First-principles data

Crystal	Case	Functional	Remark	Segregation energy from its most stable site in bulk Rh (negative if bound) (most stable site) [eV]
Sn segregated to the Σ11 (113)[1-10] symmetric tilt GB in face-centred cubic Rh	1.19 solute atoms per nm²	DFT (PBEsol)	the same calculation in r2SCAN missed its lab check	-0.32